Simulation summary

Hf2STe3 [Pm], As substituting for Te (site 2 of 3), 1 in 12
functional: HSE03
D(E) averaged from about 0.4 eV below to about 0.4 eV above EF: 0.179 states/eV per atom

ScAsSe [I4/mmm], neutral C interstitial, 30-atom cell, from the pure elements
functional: PBEsol
remark: doubtful
defect formation enthalpy ΔHf: 4.01 eV